First-principles data

We ran RPBE ΔSCF on r2SCAN+rVV10 geometries on a surface Ru atom (bonded to 6 Al and 4 Ru, and to S of the adsorbate; 0.1 Å above the adsorbate-free surface's top heavy atom; one of 2 alike) beside adsorbed atomic S on bare RuAl(110) (coverage 1.00 per nm²) (remark: its lab check passed, but had no case like this) and found that its Ru 3d5/2 relative binding energy (substrate line set to zero) is 0.29 eV.